Simulation summary

RPBE//rev-vdW-DF2 predicts that H2* → 2 H* on O-precovered Ru(0001) (7.9 O/nm²) (surface cell area 1.02 nm²) (remark: not checked against measurements) has a reaction energy E_rxn, non-interacting separate adsorbates of -0.05 eV.

optB88-vdW//r2SCAN+rVV10 predicts that the reaction Mo(CO)6 → Mo(CO)6* (between the inhibitors) at a full inhibitor layer of butylamine (bound by BuNH2 → C4H10N* + ½ H2; 5.9 per nm²), less one molecule per cell, on clean molybdenum (110) surface (1.54 nm² supercell) (remark: not checked against measurements) has an adsorbed-product state energy with respect to the isolated reactants of -2.60 eV.

optB88-vdW//r2SCAN+rVV10 predicts that the reaction Ru(tmm)(CO)3 → Ru(tmm)(CO)2* + CO (Ru(tmm)(CO)3 = tricarbonyl(trimethylenemethane)ruthenium) at a full inhibitor layer of CF3COOH (bound by CF3COOH + OH* → C2O2F3* + H2O; 3.4 per nm²), less one molecule per cell, on OH-terminated amorphous SiO2 (4.1 OH nm⁻²) (1.45 nm² supercell) (remark: not checked against measurements; one patch of a glass that a learned potential made; the slab has a lower form) has an adsorbed-product state energy with respect to the isolated reactants of 0.78 eV and an overall energy change of reaction from isolated reactants to isolated products of 1.01 eV.

rev-vdW-DF2 gives Si2H6* dissociation to SiH3SiH2* and H* on CH3CH(CH3)O-precovered (4.4 nm⁻²), Si-terminated C54-TiSi2(111) (surface cell area 1.36 nm²) (remark: not checked against measurements; the surface itself rearranges; the layer rearranges into a lower form than its reference; an adsorbed state may be short-lived; the layer rearranges into a higher form than its reference, and a lower one may exist; the layer has a lower arrangement that the search missed; the search may have missed a lower arrangement of the layer) a reaction energy E_rxn, non-interacting separate adsorbates of 0.40 eV.

optB88-vdW//r2SCAN+rVV10 predicts that the reaction [C4H9S]* + Hf(OiPr)4 → OiPr* + [C4H9S]Hf(OiPr)3 (Hf(OiPr)4 = tetraisopropoxohafnium) at a full inhibitor layer of butanethiol (bound by BuSH → C4H9S* + ½ H2; 6.1 per nm²), less one molecule per cell, on clean copper (111) surface (1.48 nm² supercell) (remark: not checked against measurements; a surface atom is drawn up, over an unknown barrier; the separated products may be too high) has an overall energy change of reaction from isolated reactants to isolated products of 1.85 eV.